NaSrRuTcO$_{6}$ (space group P2$_{1}$); r²SCAN; formation energy per atom: -1.92 eV atom⁻¹
Cs$_{2}$CrO$_{4}$ (cesium chromate) (space group Cmcm), treated as non-magnetic; GGA-PBE; formation energy per atom: -2.04 eV atom⁻¹; vs measured: Cs2CrO4 (orthorhombic, Pnma): formation enthalpy -1429 kJ/mol
Cs$_{2}$BaI$_{4}$ (space group Pbam), treated as non-magnetic; GGA-PBE; formation energy per atom: -1.69 eV atom⁻¹
La3WN5 (space group Amm2); r²SCAN; formation energy per atom: -1.38 eV atom⁻¹